Computed values

Task: estimate the GGA-PBEsol result for Ga₂SiTe (P4̄m2).
Answer: net spin moment 0.00 Bohr magnetons per atom

Q: What does r²SCAN+D3 give for Nb₆C₃P₂SI (R3m)?
A: The net spin moment is 0.00 Bohr magnetons per atom.

Task: estimate the r²SCANh result for manganese tantalate (MnTa₂O₆) (P4₂/mnm).
Answer: net spin moment 0.00 Bohr magnetons per atom

Q: What does r²SCANh give for orthorhombic zinc tantalate?
A: The net spin moment is 0.00 Bohr magnetons per atom.

Q: What does r²SCAN+U give for Mg₃₂V₇MoO₄₀ (P2/m)?
A: The net spin moment is 0.31 Bohr magnetons per atom.

Q: What does GGA-PBEsol give for ThFe₄P₁₂ (Im3̄)?
A: The net spin moment is 0.00 Bohr magnetons per atom.

Q: What does r²SCAN give for Ru₃Al₂Si (Cmmm)?
A: The net spin moment is 0.00 Bohr magnetons per atom.

Q: What does r²SCAN+rVV10 give for vacancy-ordered double perovskite cesium hafnium chloride?
A: The net spin moment is 0.00 Bohr magnetons per atom.

Task: estimate the HSE06+D3 result for lead telluride (PbTe) (Cmcm).
Answer: net spin moment 0.00 Bohr magnetons per atom

Q: What does r²SCAN give for BaZn3Al2 (Cmcm)?
A: The net spin moment is 0.00 Bohr magnetons per atom.

Q: What does HSE give for Mg7Ni4V4O17 (P1)?
A: The net spin moment is 0.12 Bohr magnetons per atom.

Q: What does r²SCAN give for Ca₂Sc₃Ge₃ (P6₃/mcm) (remark: the magnetic order is undecided)?
A: The net spin moment is 0.11 Bohr magnetons per atom.

Task: estimate the r²SCAN result for Li₄CoFe₃O₈ (Pmma).
Answer: net spin moment 0.00 Bohr magnetons per atom

Q: What does GGA-PBEsol give for AcAl₂ (P6/mmm)?
A: The net spin moment is 0.00 Bohr magnetons per atom.

Task: estimate the r²SCAN result for K₁₅O₈ (F4̄3m) (remark: the magnetic order is undecided).
Answer: net spin moment 0.04 Bohr magnetons per atom

Task: estimate the r²SCAN result for SnO2 (Pbcn).
Answer: net spin moment 0.00 Bohr magnetons per atom

Task: estimate the r²SCAN result for Sr₄In₂N (I4₁/amd).
Answer: net spin moment 0.00 Bohr magnetons per atom

Q: What does r²SCAN give for Ta2Co3IrGa2 (P-4m2)?
A: The net spin moment is 0.50 Bohr magnetons per atom.

Task: estimate the r²SCAN+U result for Mg4MnO5 (I4/m).
Answer: net spin moment 0.00 Bohr magnetons per atom

Q: What does r²SCAN+rVV10 give for MgIn10Se10S6 (R3m)?
A: The net spin moment is 0.00 Bohr magnetons per atom.

Q: What does r²SCAN give for Zn₅Re₂N₈ (P4̄)?
A: The net spin moment is 0.00 Bohr magnetons per atom.

Q: What does r²SCAN give for ScPdSi (Pnma)?
A: The net spin moment is 0.00 Bohr magnetons per atom.

Q: What does r²SCAN+U give for SrCa₇PbCu₇F₃₂ (P2) (remark: the magnetic order is undecided)?
A: The net spin moment is 0.02 Bohr magnetons per atom.

Task: estimate the PBE0 result for Li2Ca11Mg21Pd2O36 (Cm) (remark: the magnetic order is undecided).
Answer: net spin moment 0.00 Bohr magnetons per atom